Calculated properties

* GeSb2O6 (P-31m, no. 162): DFT-LDA calculated band gap 1.46 eV
* Cu6NBr3 (Fm-3m, no. 225): GGA-PBEsol volume 16.5 Å3/atom